Computed values

crystal; space group; system; theory; result
monoclinic TiNb₂C₃(010) surface; C2/m; 4.7 Å film; SevenNet-l3i5 (machine-learned potential); surface energy σ 3.0 J/m²
ZrRhCuSi2; I-4m2; neutral Zr-on-Cu antisite, 25-atom cell; DFT (PBEsol); N(E) within ~0.4 eV of EF 0.351 states/eV per atom
trigonal TaZrHfS₆; P3m1; -; r²SCAN+rVV10; "lattice constant a 3.558 Å; c-axis lattice parameter 17.65 Å"
cubic K₂RbP; Fm3̄m; Bi replacing P, 1 in 8; DD-r²SCANH; "calculated largest eigenvalue gap in the neighborhood of the Fermi level 2.184 eV; calculated HOMO-LUMO energy gap ΔEHL 2.184 eV"